Computed values

At the r2SCAN level, AlCu₂RuSc₄ [R-3m] (remark: metallic, and in good metals electrons carry most of the heat) shows a bulk over shear modulus of 2.18, a longitudinal sound speed of 5.64 km/s, a transverse sound speed of 3.01 km/s, a mean sound speed of 3.36 km/s, a Debye temperature of 386 K and a minimum lattice thermal conductivity of 0.96 W/(m K). According to r2SCAN, Sr₇Ge₃ [P6₃mc] has a bulk over shear modulus of 1.97, a longitudinal sound speed of 3.30 km/s, a transverse sound speed of 1.82 km/s, a mean sound speed of 2.03 km/s, a Debye temperature of 179 K and a minimum lattice thermal conductivity of 0.34 W/(m K). At the r2SCAN level, M-type TaGdO₄ [C2/c] shows a bulk over shear modulus of 2.16, a longitudinal sound speed of 5.39 km/s, a transverse sound speed of 2.88 km/s, a mean sound speed of 3.22 km/s, a Debye temperature of 412 K and a minimum lattice thermal conductivity of 1.1 W/(m K). At the r2SCAN level, SnO(SO4) [C2/c] shows a bulk over shear modulus of 2.08, a longitudinal sound speed of 5.15 km/s, a transverse sound speed of 2.79 km/s, a mean sound speed of 3.11 km/s, a Debye temperature of 392 K and a minimum lattice thermal conductivity of 1.1 W/(m K). At the r2SCAN level, Pt2ZnIn2 [P-3m1] (remark: metallic, and in good metals electrons carry most of the heat) shows a bulk over shear modulus of 2.90, a longitudinal sound speed of 3.99 km/s, a transverse sound speed of 1.94 km/s, a mean sound speed of 2.18 km/s, a Debye temperature of 245 K and a minimum lattice thermal conductivity of 0.62 W/(m K). At the r2SCAN level, HfPdCuAl [F-43m] (remark: metallic, and in good metals electrons carry most of the heat) shows a bulk over shear modulus of 3.78, a longitudinal sound speed of 4.64 km/s, a transverse sound speed of 2.05 km/s, a mean sound speed of 2.31 km/s, a Debye temperature of 276 K and a minimum lattice thermal conductivity of 0.78 W/(m K). According to r2SCAN, Ga₂FeMn [P4/mmm] (remark: metallic, and in good metals electrons carry most of the heat) has a bulk over shear modulus of 1.89, a longitudinal sound speed of 5.18 km/s, a transverse sound speed of 2.89 km/s, a mean sound speed of 3.22 km/s, a Debye temperature of 403 K and a minimum lattice thermal conductivity of 1.1 W/(m K). At the r²SCAN+U level, Mo₂CaO₄ [Fd-3m] shows a bulk over shear modulus of 5.86, a longitudinal sound speed of 5.93 km/s, a transverse sound speed of 2.21 km/s, a mean sound speed of 2.51 km/s, a Debye temperature of 313 K and a minimum lattice thermal conductivity of 1.0 W/(m K). At the r2SCAN level, ZnY₄Se₃ [Pm-3m] (remark: metallic, and in good metals electrons carry most of the heat) shows a bulk over shear modulus of 1.74, a longitudinal sound speed of 4.87 km/s, a transverse sound speed of 2.78 km/s, a mean sound speed of 3.09 km/s, a Debye temperature of 317 K and a minimum lattice thermal conductivity of 0.69 W/(m K). According to r2SCAN, monazite-type SrSeO₄ has a bulk over shear modulus of 1.99, a longitudinal sound speed of 4.82 km/s, a transverse sound speed of 2.64 km/s, a mean sound speed of 2.95 km/s, a Debye temperature of 359 K and a minimum lattice thermal conductivity of 0.94 W/(m K). At the r2SCAN level, La2YAl2 [Immm] (remark: metallic, and in good metals electrons carry most of the heat) shows a bulk over shear modulus of 1.96, a longitudinal sound speed of 4.08 km/s, a transverse sound speed of 2.25 km/s, a mean sound speed of 2.50 km/s, a Debye temperature of 244 K and a minimum lattice thermal conductivity of 0.51 W/(m K). At the r2SCAN level, TaYSr₂O₆ [C2/m] shows a bulk over shear modulus of 2.05, a longitudinal sound speed of 6.25 km/s, a transverse sound speed of 3.40 km/s, a mean sound speed of 3.79 km/s, a Debye temperature of 467 K and a minimum lattice thermal conductivity of 1.2 W/(m K). According to r2SCAN, Zn₃Cu₁₂Ni [P4/mmm] (remark: metallic, and in good metals electrons carry most of the heat) has a bulk over shear modulus of 2.88, a longitudinal sound speed of 5.02 km/s, a transverse sound speed of 2.45 km/s, a mean sound speed of 2.75 km/s, a Debye temperature of 361 K and a minimum lattice thermal conductivity of 1.1 W/(m K). At the r²SCAN+U level, Mg2MnF6 [P-31m] shows a bulk over shear modulus of 2.18, a longitudinal sound speed of 6.62 km/s, a transverse sound speed of 3.53 km/s, a mean sound speed of 3.95 km/s, a Debye temperature of 521 K and a minimum lattice thermal conductivity of 1.5 W/(m K). According to r2SCAN, BiZnAu₅ [P4/mmm] (remark: metallic, and in good metals electrons carry most of the heat) has a bulk over shear modulus of 4.61, a longitudinal sound speed of 3.07 km/s, a transverse sound speed of 1.26 km/s, a mean sound speed of 1.43 km/s, a Debye temperature of 157 K and a minimum lattice thermal conductivity of 0.42 W/(m K). According to r²SCAN+U, NiSr₂O₄ [Fd-3m] (remark: metallic, and in good metals electrons carry most of the heat) has a bulk over shear modulus of 2.86, a longitudinal sound speed of 5.71 km/s, a transverse sound speed of 2.79 km/s, a mean sound speed of 3.13 km/s, a Debye temperature of 375 K and a minimum lattice thermal conductivity of 1.0 W/(m K). According to r²SCAN+rVV10, C₁₀H₁₁MnO₃ [P2₁/m] has a bulk over shear modulus of 1.87, a longitudinal sound speed of 3.55 km/s, a transverse sound speed of 1.99 km/s, a mean sound speed of 2.21 km/s, a Debye temperature of 312 K and a minimum lattice thermal conductivity of 0.94 W/(m K). At the r²SCAN+U level, V₂TaO₆ [Amm2] shows a bulk over shear modulus of 1.94, a longitudinal sound speed of 7.43 km/s, a transverse sound speed of 4.11 km/s, a mean sound speed of 4.58 km/s, a Debye temperature of 619 K and a minimum lattice thermal conductivity of 1.8 W/(m K). At the r²SCAN+rVV10 level, Ag₂TeSe₂S [Cc] shows a bulk over shear modulus of 1.98, a longitudinal sound speed of 2.32 km/s, a transverse sound speed of 1.28 km/s, a mean sound speed of 1.42 km/s, a Debye temperature of 149 K and a minimum lattice thermal conductivity of 0.34 W/(m K). At the r2SCAN level, Cu₂Rh₂La₃Si₄ [Immm] (remark: metallic, and in good metals electrons carry most of the heat) shows a bulk over shear modulus of 1.72, a longitudinal sound speed of 5.46 km/s, a transverse sound speed of 3.12 km/s, a mean sound speed of 3.47 km/s, a Debye temperature of 384 K and a minimum lattice thermal conductivity of 0.90 W/(m K). According to r2SCAN, GaTaNi₂ [P6₃/mmc] (remark: metallic, and in good metals electrons carry most of the heat) has a bulk over shear modulus of 2.19, a longitudinal sound speed of 5.46 km/s, a transverse sound speed of 2.91 km/s, a mean sound speed of 3.25 km/s, a Debye temperature of 409 K and a minimum lattice thermal conductivity of 1.1 W/(m K). According to r2SCAN, W₈NbTa₂ [C2/m] (remark: metallic, and in good metals electrons carry most of the heat) has a bulk over shear modulus of 2.27, a longitudinal sound speed of 5.03 km/s, a transverse sound speed of 2.65 km/s, a mean sound speed of 2.96 km/s, a Debye temperature of 347 K and a minimum lattice thermal conductivity of 0.89 W/(m K). At the r2SCAN level, TiHfCAs [P-3m1] (remark: metallic, and in good metals electrons carry most of the heat) shows a bulk over shear modulus of 1.70, a longitudinal sound speed of 5.98 km/s, a transverse sound speed of 3.43 km/s, a mean sound speed of 3.81 km/s, a Debye temperature of 465 K and a minimum lattice thermal conductivity of 1.2 W/(m K). According to r²SCAN+rVV10, C₆H₁₇GeN₃S₃ [P-1] has a bulk over shear modulus of 2.20, a longitudinal sound speed of 3.91 km/s, a transverse sound speed of 2.08 km/s, a mean sound speed of 2.32 km/s, a Debye temperature of 326 K and a minimum lattice thermal conductivity of 1.0 W/(m K). According to r2SCAN, Ga₅PdCo₄ [P4/mmm] (remark: metallic, and in good metals electrons carry most of the heat) has a bulk over shear modulus of 2.32, a longitudinal sound speed of 5.47 km/s, a transverse sound speed of 2.86 km/s, a mean sound speed of 3.20 km/s, a Debye temperature of 413 K and a minimum lattice thermal conductivity of 1.2 W/(m K). At the r2SCAN level, Sr3Ca4Sn3N2 [Cmmm] (remark: metallic, and in good metals electrons carry most of the heat) shows a bulk over shear modulus of 1.27, a longitudinal sound speed of 4.74 km/s, a transverse sound speed of 2.94 km/s, a mean sound speed of 3.24 km/s, a Debye temperature of 325 K and a minimum lattice thermal conductivity of 0.67 W/(m K). At the r²SCAN+U level, Fe2Sc2O7 [Fd-3m] (remark: metallic, and in good metals electrons carry most of the heat) shows a bulk over shear modulus of 2.87, a longitudinal sound speed of 8.10 km/s, a transverse sound speed of 3.95 km/s, a mean sound speed of 4.44 km/s, a Debye temperature of 607 K and a minimum lattice thermal conductivity of 1.9 W/(m K). According to r2SCAN, PrCuCd [P-62m] (remark: metallic, and in good metals electrons carry most of the heat) has a bulk over shear modulus of 3.09, a longitudinal sound speed of 3.54 km/s, a transverse sound speed of 1.68 km/s, a mean sound speed of 1.89 km/s, a Debye temperature of 199 K and a minimum lattice thermal conductivity of 0.48 W/(m K). According to r2SCAN, SnHfMg₂O₆ [R3] has a bulk over shear modulus of 1.76, a longitudinal sound speed of 6.87 km/s, a transverse sound speed of 3.91 km/s, a mean sound speed of 4.34 km/s, a Debye temperature of 577 K and a minimum lattice thermal conductivity of 1.6 W/(m K). At the r²SCAN+rVV10 level, C₃H₄ON₂S [P-1] shows a bulk over shear modulus of 1.96, a longitudinal sound speed of 3.92 km/s, a transverse sound speed of 2.16 km/s, a mean sound speed of 2.40 km/s, a Debye temperature of 333 K and a minimum lattice thermal conductivity of 0.99 W/(m K). According to r2SCAN, Zn₂Rh₇La₃ [R-3m] (remark: metallic, and in good metals electrons carry most of the heat) has a bulk over shear modulus of 3.22, a longitudinal sound speed of 4.59 km/s, a transverse sound speed of 2.15 km/s, a mean sound speed of 2.42 km/s, a Debye temperature of 276 K and a minimum lattice thermal conductivity of 0.72 W/(m K). According to r2SCAN, PdCa₄Ge₃ [Pmm2] (remark: metallic, and in good metals electrons carry most of the heat) has a bulk over shear modulus of 1.68, a longitudinal sound speed of 4.66 km/s, a transverse sound speed of 2.69 km/s, a mean sound speed of 2.98 km/s, a Debye temperature of 304 K and a minimum lattice thermal conductivity of 0.66 W/(m K).